DFT results

the gas-phase ligand exchange Co(acac)2 + SiCl4 → Co(acac)Cl + SiCl3OC(CH3)(CHC(CH3)(O)), acac: acetylacetonate by transition-state theory with Eckart tunneling on ωB97M-V//ωB97X-D3(BJ) (remark: not checked against measurements) => decadic logarithm of the fraction of reactive collisions in the infinite-pressure limit at 100 °C -9.2, decadic logarithm of the fraction of reactive collisions in the infinite-pressure limit at 200 °C -8.4, decadic logarithm of the fraction of reactive collisions in the infinite-pressure limit at 300 °C -7.9, decadic logarithm of the fraction of reactive collisions in the infinite-pressure limit at 400 °C -7.6